Computed values

crystal & system & functional & remark & polar angle of the tail axis measured from the substrate normal [deg] \\
\hline
bare (001) surface of the monoclinic polymorph of HfO$_{2}$ & ordered monolayer of the carboxylic acid C13H23F3O2 (R-COOH → RCOO* + H*, R = 12,12,12-trifluorododecyl, H* on a surface anion), 3.79 molecules/nm², 1 per cell & rev-vdW-DF2 & this kind of calculation missed its lab check; such tilts were far too large; includes a rearrangement of the surface & 48 \\
clean platinum (111) surface & ordered monolayer of the phosphonic acid C4H11O3P (R-PO(OH)2 → RPO3* + H2, R = butyl), 3.75 molecules/nm², 1 per cell & rev-vdW-DF2 & this kind of calculation missed its lab check; such tilts were far too large & 50 \\